DFT results

Al6C3N2 (0001) [No. 166], Al-terminated, with C beneath | r2SCAN | work function: 3.64 eV